{"compound": "Ba2AgHg4Sb3", "space_group": "P-4m2", "method": "PET-OMat-S (machine-learned potential)", "remark": "doubtful: it relaxed to a cell whose proportions differ from the given one's by over 8%", "ΔE_f [eV per atom]": -0.37}
{"compound": "Ba3SiS4O", "space_group": "R3m", "method": "PBEsol+SOC", "average volume per atom [Å3/atom]": 27.0}
{"compound": "Li2HgGeS3Se", "space_group": "P1", "system": "P1 order with 50% unlike pairs", "method": "PBEsol", "remark": "doubtful", "hole effective mass m_h* harmonically averaged over directions [m0]": 0.510}
{"compound": "CsInSnF6", "space_group": "P312", "method": "SevenNet-l3i5 (machine-learned potential)", "average volume per atom [Å3/atom]": 24.0}